Simulation summary

## tetragonal BeHgS2 (I-42d), Ag atom occupying a Be lattice site, 1 in 8
DFT-LDA results
remark: doubtful
M_tot per cell: 0.137 Bohr magnetons
highest spin moment of any atom: 0.026 Bohr magnetons

## Mo2STe3 (P-6m2), neutral S interstitial, 48-atom cell
DFT-LDA results
M_tot per cell: 0.000 Bohr magnetons
highest spin moment of any atom: 0.000 Bohr magnetons

## B4 MgSe, Sb atom occupying a Mg lattice site, 1 in 24
r2SCAN meta-GGA results
M_tot per cell: 1 Bohr magnetons
highest spin moment of any atom: 0.400 Bohr magnetons

## Sc3Ir2Co (P-3m1), Zr substituting for Sc (next to 1 Co and 7 Ir), 5.56% Zr
r2SCAN meta-GGA results
remark: doubtful
M_tot per cell: 3.481 Bohr magnetons

## trigonal PbBPO5 (P3121), neutral Li at an interstitial site, 24-atom cell
DFT (PBEsol) results
M_tot per cell: 1 Bohr magnetons
highest spin moment of any atom: 0.113 Bohr magnetons

## trigonal ordered Ga0.75Al0.25As0.125Sb0.875 (P3m1), neutral Ga monovacancy (site 5 of 6), 48-atom cell
r2SCAN meta-GGA results
remark: doubtful: the moment doesn't fit the electron count, so bands are partly filled on this k-mesh
M_tot per cell: 0.863 Bohr magnetons
highest spin moment of any atom: 0.224 Bohr magnetons

## BaSr3S4 (Cmmm), neutral S vacancy (next to 2 Ba and 4 Sr), 48-atom cell
r²SCAN+D3(BJ)-ATM results
remark: doubtful: the moment doesn't fit the electron count, so bands are partly filled on this k-mesh
M_tot per cell: 0.750 Bohr magnetons
highest spin moment of any atom: 0.020 Bohr magnetons

## MgO2 (Pa-3), Pt substituting for Mg, 6.25% Pt
TPSS results
remark: doubtful: the cell's symmetry or starting geometry may have kept it from a lower structure
M_tot per cell: 2 Bohr magnetons
highest spin moment of any atom: 1.256 Bohr magnetons

## monoclinic ZrSe2Br2 (C2/m), Te atom occupying a Br lattice site, 1 in 12
r²SCAN+D3(BJ) results
M_tot per cell: 1 Bohr magnetons
highest spin moment of any atom: 0.524 Bohr magnetons

## tetragonal MgAl2GeN4 (I-42m), neutral Al monovacancy, 40-atom cell
BLYP+D3(BJ) results
M_tot per cell: 3 Bohr magnetons
highest spin moment of any atom: 0.627 Bohr magnetons

## orthorhombic La3CuO6 (Cmc21), neutral interstitial La, 40-atom cell
r²SCAN+rVV10 results
M_tot per cell: 5 Bohr magnetons
highest spin moment of any atom: 0.876 Bohr magnetons

## monoclinic Ca2LaAlN (P2/m), Fe atom occupying an Al lattice site, 1 in 6
r2SCAN meta-GGA results
remark: doubtful
M_tot per cell: 0.441 Bohr magnetons

## monoclinic H4CoO2Br2 (C2/m), Se atom occupying a Br lattice site, 1 in 6
LDA+U results
M_tot per cell: 8 Bohr magnetons
highest spin moment of any atom: 2.558 Bohr magnetons

## LN-type ZnTiO3, Mn atom occupying a Zn lattice site, 25% Mn
AK13 results
M_tot per cell: 5.003 Bohr magnetons
highest spin moment of any atom: 4.542 Bohr magnetons

## gurimite (Ba3V2O8), P atom occupying an O lattice site (5-fold site), 12.5% P
mBJ results
M_tot per cell: 1 Bohr magnetons
highest spin moment of any atom: 0.386 Bohr magnetons

## InAs, Mn atom occupying an In lattice site, 12.5% Mn
BEEF-vdW results
M_tot per cell: 3.969 Bohr magnetons
highest spin moment of any atom: 3.888 Bohr magnetons

## orthorhombic BeSiN2, Cr atom occupying a Si lattice site, 1 in 8
r2SCAN meta-GGA results
M_tot per cell: 2 Bohr magnetons
highest spin moment of any atom: 1.698 Bohr magnetons

## NaAsS2 (Cc), Cl substituting for S (4-fold site), 1 in 16
SCAN results
M_tot per cell: 1 Bohr magnetons
highest spin moment of any atom: 0.296 Bohr magnetons

## trigonal Ga6P5Sb (P3m1), neutral Sb monovacancy, 48-atom cell
HSE06 hybrid DFT results
remark: doubtful: the moment doesn't fit the electron count, so bands are partly filled on this k-mesh
M_tot per cell: 0.500 Bohr magnetons
highest spin moment of any atom: 0.115 Bohr magnetons

## Rb2TaSCl5 (I4mm), N substituting for S, 1 in 4
DFT (PBEsol) results
M_tot per cell: 1 Bohr magnetons
highest spin moment of any atom: 0.556 Bohr magnetons

## Ti4Co7Ge6 (Im-3m), Sn substituting for Co (6-fold site), 1 in 14
MVS results
remark: doubtful
M_tot per cell: 15.91 Bohr magnetons

## trigonal ordered Cs0.5Rb0.5Te0.5Se0.5 (P3m1), As atom occupying a Te lattice site, 1 in 9
r2SCAN meta-GGA results
M_tot per cell: 1 Bohr magnetons
highest spin moment of any atom: 0.334 Bohr magnetons

## monoclinic CsAuI4O12 (C2), neutral I monovacancy (site 2 of 2), 36-atom cell
DFT (PBEsol) results
M_tot per cell: 1 Bohr magnetons
highest spin moment of any atom: 0.279 Bohr magnetons

## rhombohedral perovskite LaGaO3, Be atom occupying a Ga lattice site, 1 in 6
DFT (PBEsol) results
M_tot per cell: 1 Bohr magnetons
highest spin moment of any atom: 0.290 Bohr magnetons